Calculated properties

We ran r²SCAN+rVV10 on the reaction OH(surface) + HCl(g) → Cl(surface) + H2O(g) on hydroxylated α-Al2O3(1-102), with 4.1 terminal OH and 4.1 bridging OH per nm², after replacing 8.2 OH per nm² by Cl (periodic surface cell, 1.22 nm² in area) (remark: not checked against measurements; a rebuilt layer, which a real surface needn't reach; the starting surface has a lower form) and found that its mean reaction energy (from zero up to this coverage) is 0.30 eV and its mean reaction energy (from 5.8 per nm² up to this coverage) is 0.84 eV. We ran PBEsol on HSE06 geometries on a vanadium interstitial in zinc-blende Si<sub>0.5</sub>Ge<sub>0.5</sub> [F-43m, cubic] (an ordered alloy, charge +1, spin 2, about Td symmetry, nucleus: Si with 4 Ge at 2.40 Å, 9.91 Å from the atom with the most spin, mean of 12 alike) (remark: the ground state is unsure; not a gapped ground state in this method; the isotropic part lacks core polarization) and found that its isotropic ²⁹Si hyperfine coupling a is -0.66 MHz and its axial ²⁹Si hyperfine coupling b (A∥ = a + 2b) is -0.06 MHz. We ran ωB97X-D3(BJ) on the TS for gas-phase activation of SiH<sub>2</sub>Cl<sub>2</sub> by Pt(CH<sub>3</sub>)<sub>2</sub>(CO)<sub>2</sub> via oxidative addition to form PtH(SiHCl<sub>2</sub>)(CH<sub>3</sub>)<sub>2</sub>(CO)<sub>2</sub> (reaction path with 2S+1 = 1) and found that its Si-H distance (breaking bond) is 1.64 Å, its Si-H Mayer bond order (breaking bond) is 0.69, its Pt-Si distance (forming bond) is 2.53 Å, its Pt-Si Mayer bond order (forming bond) is 0.38, its Pt-H distance (forming bond) is 1.78 Å and its Pt-H Mayer bond order (forming bond) is 0.25. When migration of the Mo interstitial in hexagonal HfB<sub>2</sub> (hafnium diboride) [P6/mmm, hexagonal] is calculated with optB86b-vdW on r²SCAN geometries (remark: not checked against measurements), the energy of the true interstitial above the lowest form, where it takes a host atom's site is 1.07 eV. When the recoil ejection of TiO2 from the surface of initially clean TiN(100) with 5.6/nm² of its N exchanged for O (17.42 eV recoil along the outward surface normal applied to TiO<sub>2</sub> as a unit, bridging ligands included, 3 Ti-N and 8 O-Ti surface bonds, Ti 0.27 Å beneath the topmost atom, 0.71 nm² supercell, T = 0 K, single MD trajectory) is calculated with r²SCAN molecular dynamics, the gain in potential energy (at 8.35 fs) is 1.75 eV, the gain in potential energy (at 17.23 fs) is 3.96 eV, the gain in potential energy (at 26.5 fs) is 6.16 eV, the gain in potential energy (at 36.37 fs) is 7.53 eV, the gain in potential energy (at 50.58 fs) is 9.55 eV and the gain in potential energy (at 63.08 fs) is 10.11 eV. When the reaction SiH2* → SiH* + H* (decomposition of an adsorbed fragment; the group's H moves to a surface Si atom that is two bonds from its site) bridging the two atoms of one dimer (Si and Si) on otherwise clean Si (001)-2×1 surface with +1.5% in-plane lattice strain (slab model with a 2.44 nm² lateral cell) is calculated with r²SCAN+rVV10 (remark: this method missed its lab check on barriers; the path was followed in a higher electronic state), the activation barrier is 1.11 eV and the reverse barrier is 1.06 eV. When V_OH defect (one H inside an O vacancy) in a-In-Sn-Zn-O with In:Sn:Zn = 4:1:1 (mean over sites, E<sub>F</sub> = E<sub>CBM</sub>, vs. ½O<sub>2</sub> and ½H<sub>2</sub>) is calculated with HSE06 (relaxed in HSE06) (remark: a learned potential made the glass; not checked against measurements), the formation energy (charge +1) is 2.51 eV. When hydrogen transfer from adsorbed SiH<sub>3</sub>OCH(CH<sub>2</sub>N(CH<sub>3</sub>)<sub>2</sub>)(CH<sub>3</sub>) to the Ni(111) surface leaving adsorbed SiH<sub>2</sub>OCH(CH<sub>2</sub>N(CH<sub>3</sub>)<sub>2</sub>)(CH<sub>3</sub>) is calculated with harmonic transition-state theory on rev-vdW-DF2 (remark: this method missed its lab check on barriers; the path may rise further; it probably has a faster way to split; only an estimate, as no saddle converged), the log10 of the forward rate constant in s⁻¹ (200 °C) is 9.8, the log10 of the forward rate constant in s⁻¹ (300 °C) is 10.2, the log10 of the forward rate constant in s⁻¹ (400 °C) is 10.5, the log10 of the backward rate constant in s⁻¹ (300 °C, per site at unit coverages) is -5.2 and the log10 of the reaction probability per collision from the gas (300 °C) is -0.1. We ran DFT (r2SCAN) on an In atom (bonded to 5 O and 1 H; to 6 O without the defect; 1.87 Å from the defect) at an O vacancy with one H 4.0 Å away (charge -1; as H on metal; the missing O was bonded to 2 In and 2 Zn; the metals nearest to the vacant site are In at 1.3 Å, In at 1.7 Å, In at 2.8 Å, Zn at 3.8 Å and Ga at 3.8 Å) in a-InGaZnO (In:Ga:Zn = 3:1:2) (remark: not checked against measurements; a learned potential made the glass; metals trap two of the electrons, and in HSE06 such forms are almost never as stable as charge +1; without the cell's charged background, about 0.2 eV higher per unit of positive charge; with the core hole its sign may differ) and found that its initial-state In 1s binding-energy shift (relative to its element's mean in the defect-free film) is 0.21 eV and its initial-state In 1s binding-energy shift (relative to the same atom without the defect) is 0.32 eV. We ran HSE06 on r²SCAN geometries on an O atom (bonded to 1 In and 2 Ga; 2.59 Å from the defect) at interstitial H (charge -1; as H on metal; nearest metals In at 1.8 Å, In at 2.3 Å, Ga at 2.5 Å, In at 3.2 Å and Ga at 3.5 Å) in a-InGaO (In:Ga = 2:1) (remark: such values missed their lab check; a learned potential made the glass; usually not the lowest form at this charge) and found that its quadrupole coupling C_Q of ¹⁷O is 5.61 MHz. When the gas-phase reaction HfCpCl3 + SiH3OSiOSiH3 → Hf(SiCl(OSiH3)2)CpCl2 (second reactant: a molecular model of a twofold Si, which is a silylene; surface modeled: silica) is calculated with transition-state theory with Eckart tunneling on ωB97M-V//ωB97X-D3(BJ) (remark: not checked against measurements; another of the model's groups binds in the highest saddle, which may lie too low; overstated, as the saddle lies below the reactants), the log10 of the reaction probability per collision (100 °C, high-pressure limit) is -2.8. When an O atom (bonded to 3 Ga at 1.85 to 1.95 Å) (the highest in coupling of 4 such) in amorphous form of Ga<sub>2</sub>O<sub>3</sub> (quenched, defect-free, sample ID 7) is calculated with r²SCAN with semicore states (remark: such values missed their lab check; a learned potential made the glass), the quadrupole coupling C_Q of ¹⁷O is 5.88 MHz. We ran HSE06 ΔSCF on r²SCAN+rVV10 geometries on an I atom (bonded to Hf) of intact adsorbed HfI4 on a-Si<sub>2</sub>N<sub>2</sub>O whose surface holds 1.7 NH<sub>2</sub>, 3.4 OH and 3.4 NH per nm² (at a coverage of 0.85/nm²) (remark: its lab check passed, but had no case like this; one small patch, and a learned potential made the glass; the surface is metastable, as it has a lower form; a bond of the surface opens) and found that its core-level I 3d5/2 binding energy (from the vacuum level of the adsorbate-free surface, calibrated to one measured line) is 623.10 eV. When the band of the symmetric C-H stretch of CH2 bonded to C and Zn (mixed with the C-H stretch of CH3 bonded to C; one mode per cell) at the reacting site after the step ZnEt2 → ZnEt* + Et* on Ru(0001), with a quarter layer of O in hcp hollows (2×2) (computational cell 1.0 nm² in area) is calculated with r²SCAN+rVV10 (remark: not checked against measurements; the product may have lower forms), the infrared intensity (per cell, field normal to the surface) is 7.8 km/mol. We ran B3LYP-D4/C-PCM on the first transition state in the aqueous cleavage of the Sc-O bond of Sc(OH)F(H2O)-OSc(OH)2(H2O) (a cluster model of Sc2O3) by HF2⁻ (3 further explicit waters, etchant at 1 mol/L, a path on which the metal first binds the new group; at this point: Sc-F forms) and found that its angle between the forming bond and the bond to the leaving group is 99 degrees. When the second transition state in the aqueous cleavage of the Si-O bond of Si(OSiH3)(OH)F-OSiH3 (a cluster model of SiO2) by F⁻ with NH4⁺ (3 further explicit waters, etchant at 1 mol/L, its parts already together, associative path; at this point: 2 H transfers) is calculated with ωB97M-V/SMD//B3LYP-D4, the Si-O Wiberg bond order (bond to the leaving group) is 0.41, the intrinsic atomic orbital charge on the central Si is 1.96 e and the intrinsic atomic orbital charge on the leaving O is -0.89 e.